First-principles data

[HSE06 on r²SCAN geometries] InGaZnO4 quenched into the amorphous state at 3 K ps⁻¹, O atom (bonded to 1 Ga and 3 Zn; 2.63 Å from the defect) at interstitial H (charge -1; as H on metal; nearest metals Ga at 1.6 Å, Zn at 2.0 Å, Ga at 2.7 Å, Ga at 2.8 Å and Zn at 3.0 Å) (remark: such values missed their lab check; a learned potential made the glass; usually not the lowest form at this charge): ¹⁷O quadrupole coupling C_Q (eQV_zz/h) = 2.65 MHz